We ran DFT (r2SCAN) on the (100) surface of CaZn3Ga (space group I4mm) (6.3 Å film) and found that its ⟨dNN⟩ is 2.603 Å, its vertical distance between the film's topmost and bottommost nuclei is 4.742 Å and its minimum interatomic distance is 2.418 Å.
When a (001)-oriented orthorhombic Ra2AuO3 surface (space group Immm) (20.1 Å slab) is calculated with MGGAC, the work function is 1.29 eV.
We ran r2SCAN+D3(BJ)-ATM on a (110)-oriented thortveitite-type Sc2Ge2O7 surface (5.1 Å slab) and found that its computed smallest direct gap is 4.527 eV.
When a (11-20)-oriented rhombohedral Sc4PtAu2Zn surface (space group R-3m) (9.4 Å slab) is calculated with hybrid DFT (HSE06) (remark: doubtful: it includes the strain energy of another functional's geometry), the surface energy γ is 1.25 J m-2.
When a (110)-oriented tetragonal Y5Bi4S surface (space group I4/m) (6.8 Å slab) is calculated with DFT-PBEsol, the work function is 3.97 eV.
We ran DFT (LDA) on a (001)-oriented orthorhombic TiV3 surface (space group Cmcm) (8.4 Å slab) and found that its work function is 4.73 eV.
We ran hybrid DFT (HSE06) on monoclinic Rb2ThCl2I4 (space group C2/m) and found that its computed max. energy gap near EF is 4.231 eV and its computed energy separation between the highest filled and lowest empty states is 4.231 eV.
When hexagonal BaRh2In (space group P6_3/mmc) is calculated with HISS, the computed band gap is 0.00 eV.
When Co2PtCu5 (space group Cmmm) is calculated with DFT (r2SCAN), the electronic density of states near the Fermi level (within about 0.4 eV) is 0.549 states/eV per atom, the spin polarisation near the Fermi level is -48.38 % and the maximum atom-resolved spin moment is 2.030 μ_B.
We ran DFT-PBEsol on P_O (next to 2 Sc and 2 Y) in orthorhombic YSc2O4 (space group Cmcm) (substituted fraction x = 1/24) and found that its substitution energy E_sub is 5.43 eV.
We ran DFT (r2SCAN) on Ga_i^{×} in tetragonal TaZn2Ga4 (space group I4/mmm) (vs. pure elements, 28 atoms/cell) (remark: doubtful) and found that its E_f is 1.04 eV.
When H_i^{×} in monoclinic I (space group P2/c) (vs. pure elements, 32 atoms/cell) is calculated with r2SCAN+D3(BJ) (remark: doubtful: it includes the strain energy of another functional's geometry), the E_f is 0.79 eV.
We ran DFT (r2SCAN) on Si_As (site 2 of 2) in tetragonal In4PAs2Sb (space group I-4) (substituted fraction x = 1/8) and found that its a is 6.145 Å, its cell length c is 12.39 Å, its average distance from the dopant site to its 4 nearest neighbors is 2.591 Å and its relative change in mean atomic volume is -0.248 %.
We ran DFT (r2SCAN) on La4Te3S5 (space group P2) and found that its V/N is 26.7 Å³ per atom.
When V_Au^{×} (site 1 of 3) in orthorhombic PdAu3 (space group Pmm2) (32-atom cell, Pd-rich growth conditions) is calculated with DFT-PBEsol, the E_f is 0.75 eV.
When the (010) surface of BeZnTe2 (space group Pna21) (8.2 Å film) is calculated with DFT-PBEsol, the E_vac − E_VBM is 5.45 eV.
We ran vdW-DF3-opt2 on H_O (6-fold site) in orthorhombic SrCu2O3 (space group Cmmm) (substituted fraction x = 1/18) and found that its electronic density of states near the Fermi level (within about 0.4 eV) is 0.297 states/eV per atom.
When Ti2Mo2S5Se3 (space group P3m1) is calculated with optPBE-vdW, the electronic density of states near the Fermi level (within about 0.4 eV) is 0.290 states/eV per atom.
When rhombohedral LaPdAg2In4 (space group R-3m) is calculated with vdW-DF3-opt1, the electronic density of states near the Fermi level (within about 0.2 eV) is 0.442 states/eV per atom.
We ran DFT-PBEsol on a sheet of Bi2Sb2Ga2Te9 and found that its E_vac − E_VBM is 4.97 eV.
We ran SevenNet-l3i5 (machine-learned potential) on tetragonal Sc5ZrAu4 (space group P4/mmm) and found that its V/N is 20.8 Å³ per atom.
When V_Rh^{×} in tetragonal SrRhSn (space group P4/nmm) (vs. pure elements, 24 atoms/cell) is calculated with DFT-PBEsol, the E_f is 1.02 eV.
We ran DFT-PBEsol on tetragonal MnRh2In (space group P4/mmm) (ε_biaxial = -1%, strain plane (001)) and found that its a is 3.059 Å and its cell length c is 6.272 Å.
When a neutral Hf vacancy (site 1 of 2) in Hf2Ta2SSe7 (space group P3m1) (36-atom cell) is calculated with rVV10, the electronic density of states near the Fermi level (within about 0.4 eV) is 0.484 states/eV per atom.